Calculated properties

## gaseous SbH(tBu)2, name: bis(tert-butyl)hydridoantimony
B2GP-PLYP-D3(BJ)//ωB97X-D3(BJ) results
remark: not checked against measurements
ionization energy without geometry relaxation: 7.95 eV
AIE: 7.47 eV

## gaseous TiCl3(hfac), name: trichloro(hexafluoroacetylacetonato)titanium
ωB97M-V//ωB97X-D3(BJ) results
remark: not checked against measurements
ionization energy without geometry relaxation: 10.65 eV
AIE: 10.01 eV
vertical electron affinity (VEA): 2.65 eV

## gaseous Te(OiPr)2, name: diisopropoxotellurium
CCSD(T)//ωB97X-D3(BJ) results
remark: not checked against measurements
ionization energy without geometry relaxation: 7.99 eV
AIE: 7.65 eV
adiabatic electron affinity E_ea: 1.14 eV
anion VDE: 2.79 eV

## gaseous MgCp(vinyl), name: (cyclopentadienyl)(vinyl)magnesium
B2GP-PLYP-D3(BJ)//ωB97X-D3(BJ) results
remark: not checked against measurements
ionization energy without geometry relaxation: 8.88 eV
AIE: 8.18 eV